Simulation summary

When monoclinic Al2GeMgN4 (No. 7) is calculated with HSE06 with spin-orbit coupling where it matters, at 300 K, the electron density-of-states effective mass (HSE06) is 0.30 m_0. When orthorhombic Bi2Ga4O9 (No. 55) is calculated with HSE06 with spin-orbit coupling where it matters, at 300 K, the electron density-of-states effective mass (HSE06) is 0.79 m_0. When thortveitite-type calcium pyroarsenate (No. 12) is calculated with HSE06 with spin-orbit coupling where it matters, at 300 K, the electron density-of-states effective mass (HSE06) is 0.51 m_0. When rhombohedral B2CaGeO6 (No. 148) is calculated with HSE06 with spin-orbit coupling where it matters, at 300 K, the electron density-of-states effective mass (HSE06) is 1.40 m_0.